First-principles data

Crystal, Space group, System, Functional, Calculated band gap [eV], lab value
Ga3AlN4, Cm, "(010) surface, 4.8 Å film", WC, 1.4, "Al0.25Ga0.75N (alloy, amorphous): optical gap = 4.1 eV (film, from transmission cutoff near 300 nm, UV-visible transmission)"